Computed values

ordered In0.4Ga0.6P0.8As0.2 (Imm2, #44), +1.6% (010) biaxial strain, out-of-plane dimension fixed
functional: PBE
average electron effective mass: 0.04 mₑ

In2CS (P3m1, #156)
functional: PBE+D3(BJ)
remark: doubtful
stiffness matrix element C44: 17.06 GPa
Hill-averaged Poisson ratio: 0.319
longitudinal wave speed c_L in a polycrystal: 4.512 km/s
shear sound speed (polycrystalline): 2.327 km/s
Θ_D (elastic): 280.8 K

ordered MgS0.5Se0.25Te0.25 (P3m1, #156), -4.5% (0001) biaxial strain
functional: PBE
unit cell dimension a: 4.026 angstrom
c-axis lattice parameter: 14.29 angstrom
mass density: 3.047 g/cc
⟨d_NN⟩: 2.497 angstrom
minimum first-shell distance around Te: 2.685 angstrom
longest Te bond length in the first coordination shell: 2.783 angstrom

ordered Sn0.25Si0.75 (P3, #143)
functional: mBJ
directionally averaged hole effective mass (harmonic mean): 0.232 mₑ